Computed values

Formula	Space group	System	Functional	Result
ordered Ge₁.₅Si₁.₅C₂	Imm2, orthorhombic	shear strain of +2.25% between the [010] and [100] directions	r2SCAN+D3(BJ)	mean density of states in a window of roughly ±0.2 eV centred on E_F 0.116 states/eV per atom
Hf₃Ru	Pm3̄n, cubic	in the Nb₃Ru lattice	r2SCAN	power reflection coefficient at 589 nm 57.97 %; real part of the complex refractive index at 589 nm 3.908; absorption index k at 589 nm 3.619; real part of the complex refractive index at 193 nm 1.939; absorption index k at 193 nm 1.818